First-principles data

- Mg2Cd2S3Se [R-3m]: DFT (LDA) (remark: doubtful: the gap is so narrow that the bands may be inverted) electron effective mass 0.23 m_e
- C8H6N2O2Se4 [P-1], +1.6% biaxial strain in the (100) plane, other dimensions held: rVV10 (remark: doubtful) electron effective mass 0.76 m_e
- Bi2Si2O7 [C2/m], ε_biax = +1% in the (001) plane, all other strains zero: DFT-PBEsol electron effective mass 0.75 m_e
- InAl4AsSb4 [Imm2], fixed GaAl4AsSb4 cell: DFT-PBEsol electron effective mass 0.17 m_e
- SiH4 [I-43m], -2.4% biaxial strain in the (111) plane: r2SCAN+rVV10 (remark: doubtful) electron effective mass 0.78 m_e
- methylammonium hexafluorosilicate [C2/c]: r2SCAN+rVV10 electron effective mass 1.00 m_e
- Be2Hg3S4Se [Imm2]: MS-PBEl electron effective mass 0.13 m_e
- MgZn3Se4 [P-43m]: WC electron effective mass 0.11 m_e
- YVNi2Sn2 [R3m]: DFT-PBEsol electron effective mass 0.70 m_e
- Al5GaN5As [P1], (001) biaxial strain, ε = +2.4%: DFT-HSE06 electron effective mass 0.25 m_e
- La2NiCdO6 [R-3], fixed La2NiZnO6 cell: DFT (LDA) electron effective mass 2.22 m_e
- ZnMg5Se4Te2 [P3m1]: PBEsol+D3 electron effective mass 0.18 m_e
- PbGe7SeTe7 [Cm], -4.5% [100] uniaxial strain, lateral dimensions fixed: DFT-r2SCAN electron effective mass 0.37 m_e
- As2S2Se [R-3m], ε_biax = +1.5% in the (0001) plane, all other strains zero: DFT-r2SCAN electron effective mass 0.19 m_e
- KNaPH [P3m1], -1.5% uniaxial strain along [11-20]: BEEF-vdW electron effective mass 0.27 m_e
- Sr2BiSbO6 [R-3], on the lattice of Ca2BiSbO6: DFT-PBEsol electron effective mass 0.48 m_e